DFT results

Crystal & Space group & System & Method & Result \\
\hline
MgScGaO$_{4}$ (magnesium scandium gallium oxide) & #160 & (11-20) slab, 6.6 Å slab & DFT (PBE) & electron affinity 2.36 eV \\
Mn3Ga & P63/mmc & (0001) surface, 6.1 Å film & DFT-LDA & surface energy 2.18 J/m² \\